DFT results

LaBiTe in Pnma, (100) surface, 16.0 Å film / DFT-r2SCAN / work function 4.45 eV
AsS<sub>2</sub>Sb<sub>2</sub> in C2/m, Si-on-As substitution, sublattice concentration 1/6 / rVV10 / substitution energy 0.96 eV
Ca2Pt2In in C2/c, (100) surface, 4.8 Å film / optB88-vdW (remark: doubtful: it includes the strain energy of another functional's geometry) / surface energy 1.06 J/m²
Bi<sub>2</sub>CoTi<sub>4</sub>(101) surface in I4/mcm, film 6.5 angstroms in thickness / DFT-HSE06 / calculated band gap 0.00 eV
AgSSb in Pnma, N-on-S substitution, sublattice concentration 1/8 / PBEsol+D3(BJ) (remark: doubtful: it includes the strain energy of another functional's geometry) / substitution energy 2.17 eV
La3Mn2N5 in Immm, (010) surface, 7.5 Å film / DFT-PBEsol (remark: not the ground state) / work function 2.98 eV
CF<sub>2</sub>Ti<sub>2</sub>, neutral missing F atom in a sheet, 45-atom simulation cell / DFT (LDA) (remark: doubtful) / work function 4.80 eV
InPt<sub>9</sub>Ti<sub>2</sub> in P4/mmm / DFT-r2SCAN / lattice constant a 3.950 Å / lattice constant c 11.87 Å
tin sesquioxide (Sn<sub>2</sub>O<sub>3</sub>) in C2/m, freestanding sheet, number of layers: 2 / DFT (LDA) / ionization potential 4.96 eV
Ru5Co2 in R-3m, (11-20) surface, 6.6 Å film / DFT-r2SCAN / net moment 0.52 μB per atom
NbRhAu in I4mm, (110) surface, 9.5 Å film / PET-MAD-S 1.6 (machine-learned potential) / surface energy 1.78 J/m²
NbCo4Ni in F-43m, neutral Ni-on-Co antisite, 24-atom cell / AM05 / density of states within about 0.4 eV of the Fermi level 1.463 states/eV per atom / spin polarisation near the Fermi level -55.51 % / net spin moment of the cell 16.58 μB / largest spin moment on one atom 1.180 μB